{"compound": "Cu3V4O12", "space_group": "Im-3", "system": "(110) surface", "method": "r²SCAN", "surface energy [J/m²]": 0.71}
{"compound": "Sm3S4", "space_group": "I-43d", "system": "(211) surface, another cut", "method": "r²SCAN", "surface energy [J/m²]": 0.74}
{"compound": "Fe2Al9", "space_group": "P21/c", "system": "(102) surface", "method": "r²SCAN", "surface energy [J/m²]": 1.39}
{"compound": "LiBr (331) surface", "space_group": "F-43m, #216", "method": "r²SCAN", "surface energy [J/m²]": 0.33}
{"compound": "CoMnO3", "space_group": "R-3", "system": "(10-17) surface", "method": "r²SCAN", "surface energy [J/m²]": 1.19}
{"compound": "Cu3GaSe3", "space_group": "Cm", "system": "(20-1) surface", "method": "r²SCAN", "surface energy [J/m²]": 0.30}
{"compound": "Ba6SrI14 (21-31) surface", "space_group": "R-3, #148", "method": "r²SCAN", "surface energy [J/m²]": 0.14}
{"compound": "Ga3VO7 (02-21) surface", "space_group": "R3m, #160", "method": "r²SCAN", "remark": "may be polar", "surface energy [J/m²]": 1.21}
{"compound": "Be4P2S (201) surface", "space_group": "P42/nmc, #137", "method": "r²SCAN+rVV10", "surface energy [J/m²]": 0.97}
{"compound": "Ti3W2B4C3 (10-15) surface", "space_group": "P-6m2, #187", "method": "r²SCAN", "surface energy [J/m²]": 3.24}
{"compound": "KFeO2 (130) surface", "space_group": "Cc, #9", "method": "r²SCAN", "surface energy [J/m²]": 0.61}
{"compound": "olivine LiMgPO4 (201) surface", "method": "r²SCAN", "remark": "may be polar", "surface energy [J/m²]": 1.16}
{"compound": "Rh2O3", "space_group": "R-3c", "system": "(01-12) surface", "method": "r²SCAN", "surface energy [J/m²]": 1.59}
{"compound": "YFe4Si2 (120) surface", "space_group": "Pnnm, #58", "method": "r²SCAN", "surface energy [J/m²]": 1.90}
{"compound": "SiO2 (131) surface", "space_group": "Cmc21, #36", "method": "r²SCAN+rVV10", "remark": "may be polar", "surface energy [J/m²]": 1.74, "experiment": "SiO2 (amorphous, fused silica): mean surface energy 0.3 J/m² (approximate, solid-vapour)"}
{"compound": "BiNbReO6 (010) surface", "space_group": "Pc, #7", "method": "r²SCAN", "remark": "perhaps lowered by a distortion", "surface energy [J/m²]": 0.76}
{"compound": "SbPO4 (001) surface", "space_group": "P4/nmm, #129", "method": "r²SCAN+rVV10", "surface energy [J/m²]": 0.14}
{"compound": "W2MnB4 (001) surface", "space_group": "Immm, #71", "method": "PBEsol", "surface energy [J/m²]": 2.44}
{"compound": "Fe2Pd3CuAl6 (0001) surface", "space_group": "P-3m1, #164", "method": "PBEsol", "surface energy [J/m²]": 1.48}
{"compound": "Ti2P", "space_group": "Pnnm", "system": "(310) surface", "method": "r²SCAN", "surface energy [J/m²]": 2.28}
{"compound": "Bi2Sn3Te3 (110) surface", "space_group": "Pm-3m, #221", "method": "r²SCAN+rVV10", "surface energy [J/m²]": 0.45}
{"compound": "Be2C (11-20) surface", "space_group": "P63mc, #186", "method": "r²SCAN", "surface energy [J/m²]": 2.01}
{"compound": "GeTcO4 (021) surface", "space_group": "Pmn21, #31", "method": "r²SCAN", "remark": "perhaps lowered by a distortion", "surface energy [J/m²]": 1.38}
{"compound": "gamma-Ca2SiO4 (100) surface", "space_group": "Pnma, #62", "method": "r²SCAN", "surface energy [J/m²]": 1.08}